Calculated properties

* RbTlSnF6 (P3m1, no. 156), (11-20) surface, 9.3 Å film: PET-OMAD-S (machine-learned potential) surface energy 0.23 J/m²
* orthorhombic MgSiN2 (Pna2_1, no. 33), (100) surface, 13.3 Å film: LAK (remark: doubtful: it includes the strain energy of another functional's geometry) surface energy 2.03 J/m²
* C49 TiSi2 (Cmcm), (001) surface, 8.9 Å film: GGA-PBEsol surface energy 1.83 J/m²
* ordered Hf0.5Zr0.5Au2 (C2/m, no. 12), (100) surface, 13.1 Å film: GGA-PBE (remark: doubtful: it includes the strain energy of another functional's geometry) surface energy 1.67 J/m²
* PdSi (P4/nmm), (001) surface, 10.1 Å film: r²SCAN (remark: doubtful: it includes the strain energy of another functional's geometry) surface energy 1.06 J/m²
* In2GaSb3 (Imm2, no. 44), (010) surface, 6.8 Å film: r²SCAN surface energy 0.51 J/m²
* CsCl-type LiPb, (110) surface, 12.4 Å film: PBE+D3 (remark: doubtful: it includes the strain energy of another functional's geometry) surface energy 0.65 J/m²
* YAlSi (Cmcm, no. 63), (110) surface, 11.2 Å film: PET-OMat-S (machine-learned potential) surface energy 1.32 J/m²